DFT results

Within PET-OMAD-S+D3(BJ) (machine-learned potential), Li9PN2 in R-3m is found to have a θ_D from the mean sound velocity of 619.6 K.
Cd8Te3SSe4 in R3m was studied in PET-OMat-S (machine-learned potential), where its θ_D from the mean sound velocity equals 169.2 K.
Li2TaNbO6 in R3 was studied in PET-OMat-S (machine-learned potential), where its θ_D from the mean sound velocity equals 508.7 K.
Within MACE-MPA-0 (machine-learned potential), Na2Li2TaNb3O12 in R3 is found to have a θ_D from the mean sound velocity of 450.4 K.
Within PET-MAD-S 1.6 (machine-learned potential), Cd8SeS3Te4 in P3m1 is found to have a θ_D from the mean sound velocity of 162.8 K.
Na3TaSb2O9 in P-3m1 was studied in SevenNet-l3i5 (machine-learned potential), where its θ_D from the mean sound velocity equals 618.4 K.
Within GGA-PBE, NaLi3I4 in Pm-3m is found to have a θ_D from the mean sound velocity of 190.8 K.
Within MACE-MPA-0 (machine-learned potential), Zr2WMoAl12 in Pmmm is found to have a θ_D from the mean sound velocity of 536.4 K.
Within r²SCAN, CdHgTe2 in P-4m2 is found to have a θ_D from the mean sound velocity of 146.8 K.
Within PET-OMAD-S (machine-learned potential), Sn2SiGe3 in Imm2 is found to have a θ_D from the mean sound velocity of 264.7 K.
Within MACE-MPA-0 (machine-learned potential), Cd2TiSnO6 in R3 is found to have a θ_D from the mean sound velocity of 358.1 K.
Within GGA-PBE, SiGeC2 in P-4m2 is found to have a θ_D from the mean sound velocity of 873.0 K.
Within GGA-PBE, Zn3SSeTe in P3m1 is found to have a θ_D from the mean sound velocity of 265.9 K.
Within SevenNet-0 (machine-learned potential), SnHfGeSiO8 in P2 is found to have a θ_D from the mean sound velocity of 550.0 K.
CaMgSi in F-43m was studied in LDA, where its θ_D from the mean sound velocity equals 450.2 K.
Within rigid-ion Morse (force field), BaSrTiSnO6 in Pmmm is found to have a θ_D from the mean sound velocity of 538.2 K.
Within GGA-PBEsol, Ca2TeSe in P4/mmm is found to have a θ_D from the mean sound velocity of 284.5 K.
CdHgZn3S5 in R3m was studied in GGA-PBEsol, where its θ_D from the mean sound velocity equals 253.3 K.
Cr6Cu2CN in Fm-3m was studied in MACE-MPA-0 (machine-learned potential), where its θ_D from the mean sound velocity equals 553.9 K.
MoWSi4 in Cmmm was studied in PET-OMat-S (machine-learned potential), where its θ_D from the mean sound velocity equals 615.4 K.
ScIn2GaO6 in R3 was studied in SevenNet-l3i5 (machine-learned potential), where its θ_D from the mean sound velocity equals 477.1 K.
Within GGA-PBE, ScInAl2N4 in R-3m is found to have a θ_D from the mean sound velocity of 756.9 K.
Ga4Al2N4SbP in Cm was studied in MACE-MPA-0 (machine-learned potential), where its θ_D from the mean sound velocity equals 330.4 K.
W2MoS3O6 in Cmmm was studied in PET-OMAD-S (machine-learned potential), where its θ_D from the mean sound velocity equals 485.2 K.
Within GFN1-xTB (tight binding), In2GaAlP4 in Cm is found to have a θ_D from the mean sound velocity of 330.1 K.
Pb2TeS in P4/mmm was studied in GGA-PBE, where its θ_D from the mean sound velocity equals 192.0 K.
CeZr3O8 in Pm-3m was studied in MACE-MPA-0 (machine-learned potential), where its θ_D from the mean sound velocity equals 534.0 K.
Within GGA-PBEsol, PdPt5Ge3 in Amm2 is found to have a θ_D from the mean sound velocity of 223.5 K.
SnPbGe2Se4 in P4/mmm was studied in GGA-PBEsol, where its θ_D from the mean sound velocity equals 268.8 K.
InGaScAlO6 in R3 was studied in MACE-MPA-0 (machine-learned potential), where its θ_D from the mean sound velocity equals 582.1 K.
Within PET-OMat-S (machine-learned potential), Hf2Ta3CN4 in Cm is found to have a θ_D from the mean sound velocity of 431.9 K.
Within PBE+D3, CuAu-ordered Ga2AsP is found to have a θ_D from the mean sound velocity of 365.1 K.